Q: What does scalar-relativistic ωB97M-V give for an isolated neutral Be–Rb atom pair (state: lowest found, energy reference: free atoms) (remark: not checked against measurements)?
A: The interatomic potential at 1.4 Å is 11.08 eV, the interatomic potential at 1.5 Å is 8.395 eV, the interatomic potential at 1.6 Å is 6.561 eV, the interatomic potential at 1.8 Å is 4.246 eV, the interatomic potential at 2 Å is 2.785 eV and the interatomic potential at 2.2 Å is 1.782 eV.

Q: What does DD-PBE0 on HSE06 geometries give for a La substitutional on Zr (La_Zr) in monoclinic ZrO2 (P21/c) (charge +2, spin 3/2, about C1 symmetry, nucleus: O with 1 O at 2.10 Å and 4 Zr at 2.22 to 2.45 Å, 7.07 Å from the atom with the most spin) (remark: a lower, rearranged state exists)?
A: The ¹⁷O hyperfine coupling (Axx + Ayy + Azz)/3 is -22.8 MHz, the ¹⁷O axial hyperfine parameter b with A∥ = a + 2b is -24.3 MHz, the eQV_zz/h at the ¹⁷O nucleus is -7.22 MHz and the Voronoi spin population of the atom is 0.452 electrons.

Task: estimate the DFT (PBEsol) result for wz-AlN with a cation-site Sc concentration of 8.33% ((0001) film, equibiaxial strain +3%, one SQS realization, cell contents Al44Sc4N48) (remark: the same calculation in r2SCAN+rVV10 missed its lab check).
Answer: electromechanical coupling factor kt² 23.6 %

Task: estimate the r2SCAN meta-GGA result for an H atom (neighbours Zn at 1.71 Å (which has 4 O), In at 2.09 Å (5 O); nearest O at 2.23 and 2.47 Å) with the most spin in its sphere at interstitial H (charge 0; as H on metal; nearest metals Zn at 1.7 Å, In at 2.1 Å, Zn at 2.4 Å, Zn at 2.9 Å and In at 3.0 Å) in a-InZnO (In:Zn = 1:1) (remark: a learned potential made the glass; the structure isn't a minimum in HSE06; this form is never the stable one in HSE06).
Answer: ¹H Fermi contact hyperfine coupling 745 MHz, ¹H A-tensor principal value (smallest by absolute value) 744 MHz, second-strongest principal hyperfine coupling to the hydrogen-1 nucleus 745 MHz and strongest principal hyperfine coupling to the hydrogen-1 nucleus 748 MHz

Task: estimate the transition-state theory on rev-vdW-DF2//r2SCAN+rVV10 result for the reaction O-H* + Ru(tmm)(CO)3 → O-Ru(CO)3(tmm·H)* (Ru(tmm)(CO)3 = tricarbonyl(trimethylenemethane)ruthenium) on disordered RuO2 layer on Ru(0001), with 3.8 OH per nm² (a model of ruthenium's native oxide) (1.57 nm² cell, gas at 10 Pa) (remark: this method missed its lab check on sticking probabilities; a lower path may exist; includes a change of the surface's moments; its electronic state is in doubt; one patch of a glass that a learned potential made; the adsorbed molecule has a nearly broken bond).
Answer: Ea(from adsorbed state, 250 °C) in the Arrhenius rate law 0.66 eV, base-10 logarithm of the unimolecular rate constant from the adsorbed state in s⁻¹ at 250 °C 8.1 and lg(rf / s⁻¹) per site, reverse reaction excluded, T = 250 °C -2.5

Q: What does r2SCAN+rVV10 give for a neutral Be atom on Ga's site in clean GaN (10-10) facet (in-plane supercell area 1.32 nm²) (remark: a carrier lies partly on the slab's underside)?
A: The Bader charge of the Be atom (in the top atomic layer) is 1.73 e, the Bader charge of the Be atom (in the second atomic layer) is 1.73 e, the Bader charge of the Be atom (in the third atomic layer) is 1.73 e, the Bader charge of the Be atom (in the fourth atomic layer) is 1.73 e and the Bader charge of the Be atom (in the sixth atomic layer) is 1.73 e.

Q: What does B2GP-PLYP-D3(BJ)//ωB97X-D3(BJ) give for the gas-phase dissociative ionization e⁻ + SiCl2(NCMe) → SiCl2⁺ + MeCN + 2 e⁻ (NCMe: acetonitrile) (remark: not checked against measurements)?
A: The thermochemical onset at 0 K is 9.95 eV.

Q: What does r2SCAN+rVV10 give for the reaction O-H* + HfCp2Me2 → O-Hf(C5H5)2Me* + CH4 (HfCp2Me2 = bis(cyclopentadienyl)dimethylhafnium) at a full inhibitor layer of acetic acid (bound by AcOH + OH* → C2H3O2* + H2O; 3.4 per nm²), less one molecule per cell, on non-crystalline SiO2 with 4.1 surface OH groups per square nanometer (in-plane cell area 1.45 nm²) (remark: one patch of a glass that a learned potential made; the slab has a lower form)?
A: The length of the reacting H–C bond in the transition-state structure is 1.35 Å, the length of the reacting Hf–O bond in the transition-state structure is 2.96 Å, the length of the reacting O–H bond in the transition-state structure is 1.27 Å and the length of the reacting Hf–C bond in the transition-state structure is 2.39 Å.

Q: What does DFT (PBEsol) give for (In, Li) co-doped rutile TiO2 (1 Ti-site In and 1 interstitial Li in 8 f.u.) (lowest-energy configuration in the search, zero-stress geometry, symmetry P1, a ≤ b along the parent rutile axes) (remark: not checked against measurements; functionals disagree on how polar it is; the cell is polar, so this may be a frozen ferroelectric's response; undoped rutile TiO2 comes out much too soft; includes local shifts around the defects)?
A: The point-charge polarization with formal ionic charges is 9.2 μC/cm².

Task: estimate the HSE06 hybrid DFT result for a Si vacancy near the interface of SiO2 on 4H-SiC(11-20) (2.2 Å into the 4H-SiC from interface 2, at a site bonded to 4 C) (remark: one site in one model; a metastable level; the defect moves or rebonds away from this site; includes a wider rearrangement of the stack; this method missed its lab check).
Answer: Et − Ev (0/-1), a-SiO2 4.21 eV and trap depth below the conduction band of amorphous SiO2, 0/-1 transition 3.26 eV

Task: estimate the ωB97M-V//ωB97X-D3(BJ) result for the reaction ZrCl4(g) + e⁻ → ZrCl3⁺(g) + Cl⁻(g) + e⁻ (remark: not checked against measurements).
Answer: thermochemical onset at 0 K 9.16 eV

Task: estimate the HSE06-D3//r2SCAN+rVV10 result for atomic Cl adsorbed on hydroxylated bixbyite Y2O3(111), with 3.1 bridging OH per nm² (coverage 0.52 per nm²) (remark: not checked against measurements; the gap nearly closes, so it's sensitive to the cell and method).
Answer: adsorption energy (negative if bound) -2.13 eV and adsorption energy with respect to 1/2 Cl2(g) -0.81 eV

Task: estimate the transition-state theory on ωB97M-V//r2SCAN+rVV10 result for tetrakis(dimethylamido)titanium adsorbed on non-crystalline HfO2 with 6.7 surface OH groups per square nanometer (in-plane cell area 1.19 nm²) (remark: not checked against measurements; includes a rearrangement of the surface; one patch of a glass that a learned potential made).
Answer: activation energy for molecular desorption from the Arrhenius equation at 250 °C 1.59 eV, log10 of the rate coefficient for molecular desorption in s⁻¹ at 150 °C 3.5, log10 of the rate coefficient for molecular desorption in s⁻¹ at 250 °C 7.1, log10 of the rate coefficient for molecular desorption in s⁻¹ at 350 °C 9.6 and log10 of the rate coefficient for molecular desorption in s⁻¹ at 450 °C 11.3

Q: What does r2SCAN with semicore states give for an O atom (bonded to 2 Ga and 1 Zn at 1.86 to 1.92 Å) in a-GaZnO (Ga:Zn = 5:1) (melt-quench model no. 2, without defects) (remark: such values missed their lab check; a learned potential made the glass)?
A: The ¹⁷O NMR quadrupolar coupling parameter C_Q is 4.86 MHz.

Task: estimate the HSE06 on r2SCAN geometries result for an O atom (of a hydroxyl; neighbours Zn at 2.15 Å (which has 5 O), In at 2.21 Å (6 O), In at 2.31 Å (5 O); H at 0.967 Å; 0.97 Å from the defect) at interstitial H (charge -1; as a hydroxyl; nearest metals Zn at 2.6 Å, In at 2.7 Å, In at 2.7 Å, Ga at 3.0 Å and Ga at 3.3 Å) in amorphous InGaZnO4 of low density (5.24 g/cm³) (remark: such values missed their lab check; a learned potential made the glass; metals trap two of the electrons, and in HSE06 such forms are almost never as stable as charge +1; includes a lasting rearrangement of the glass).
Answer: ¹⁷O NMR quadrupolar coupling parameter C_Q -6.55 MHz and quadrupole asymmetry parameter η 0.20

Q: What does harmonic transition-state theory on r2SCAN+rVV10//rev-vdW-DF2 give for the reaction Rh(cod)(Cp)* + O* → Rh(cyclo[CH2CH2CHCHCH2CHCHCH])(Cp)* + OH* on Rh(211) (cod: 1,5-cyclooctadiene) (remark: the same calculation in rev-vdW-DF2 missed its lab check on barriers; the slab's lower magnetic state isn't used)?
A: The common logarithm of the rate constant of the forward reaction in s⁻¹ per site, at 200 °C and unit coverages is 0.8, the common logarithm of the rate constant of the forward reaction in s⁻¹ per site, at 300 °C and unit coverages is 2.9, the common logarithm of the rate constant of the forward reaction in s⁻¹ per site, at 400 °C and unit coverages is 4.5 and the 300 °C reverse rate constant per site at unit coverages, log10(k/s⁻¹) is -9.9.

Task: estimate the transition-state theory on rev-vdW-DF2//r2SCAN+rVV10 result for Mo(CO)6 adsorbed on a full inhibitor layer of pivalic acid (bound by tBuCOOH + OH* → C5H9O2* + H2O; 3.6 per nm²), less one molecule per cell, on amorphous Al2O3 with 7.2 OH per nm² (1.11 nm² cell, gas at 10 Pa) (remark: not checked against measurements; one patch of a glass that a learned potential made; the slab has a lower form; with estimated vibrations).
Answer: log10 θ_mol,eq (fractional, non-reactive) at 250 °C -9.1

Q: What does r2SCAN+rVV10//rev-vdW-DF2 give for the elementary step Al(Me-amd)I2* → AlI2* + Me-amd* on the Al/Co-terminated CoAl (110) facet (Me-amd: N,N'-dimethylacetamidinate) (remark: this method puts whole depositions too far uphill; an adsorbate has partly split; a bond is so stretched that an adsorbate may be little more than its pieces; the slab's lower magnetic state isn't used)?
A: The reaction energy with each species adsorbed separately is 0.46 eV.

Q: What does rev-vdW-DF2 give for tetragonal CuAl2(111) surface (I4/mcm) (outer planes as cut: Al/Cu2/Al/Al2 at depths of 0.0/0.2/0.4/1.0 Å, axes: 6.0 × 6.0 × 4.9 Å) (remark: not checked against measurements)?
A: The workfunction is 4.34 eV.

Task: estimate the rev-vdW-DF2 result for the reaction CH3NH* → CH3N* + H* on Co/Si-terminated CoSi(100) (remark: not checked against measurements).
Answer: reaction energy with each species adsorbed separately 0.49 eV

Q: What does LC-ωPBE-D3(BJ)/SMD//B3LYP-D4 give for the aqueous cleavage of the Si-Si bond of Si(SiH3)2(OH)-SiH3 (a cluster model of silicon) by HF2⁻ (no further explicit waters, etchant at 1 mol/L, associative path) (remark: this method missed its lab check; with so few waters the separated reactants lie too high, so the etchant seems too reactive)?
A: The free energy of the pre-reaction complex with respect to the isolated reactants at 25 °C is 8.0 kJ/mol, the ΔG_TS1 referenced to the separate reactants (Si–F bond making and H transfer, T = 25 °C) is 65.3 kJ/mol, the relative Gibbs energy of the intermediate adduct (25 °C, separated reactants taken as zero) is 29.6 kJ/mol, the ΔG(TS2) vs. separated reactants (Si–Si cleavage, 2 H transfers, 25 °C) is 86.5 kJ/mol and the ΔG of the product complex vs. separated reactants (25 °C) is -86.8 kJ/mol.

Task: estimate the RPBE on rescaled PBEsol geometries result for adsorbed O* on the (111) facet of cubic Ni (Fm-3m) (unreconstructed vicinal (557), A-type steps, 12.0 Å terraces, one O per 7.3 Å of step, O in an hcp site at the step, bound to 2 edge and 1 terrace Ni atoms).
Answer: local magnetic moment on O 0.2 μ_B

Q: What does DFT (PBEsol) give for an uncharged 180° domain wall in an SnS-type monolayer of SnS (at +4% strain along the armchair axis with the other axis held, started on a row with an upper metal, two walls per 10 cells) (remark: not checked against measurements; the wall may be at a saddle, and functionals differ widely)?
A: The wall line energy γDW (negative values indicate a preference for stripes) is 23.74 meV/Å, the wall width (from the steepest gradient between rows) is 9.2 Å and the peak polar displacement between the walls normalised to that of the uniformly polarised layer is 0.97.

Q: What does DFT-LDA give for antipolar orthorhombic (Pbca) HfO2 with Sc on 12.5% of the cation sites and F on 6.25% of the anion sites (stress-free, one quasi-random Hf28Sc4O60F4 cell) (remark: not checked against measurements)?
A: The shortest pseudocubic lattice parameter is 4.948 Å, the median of the three pseudocubic lattice parameters is 5.012 Å and the longest edge of the pseudocubic cell is 5.169 Å.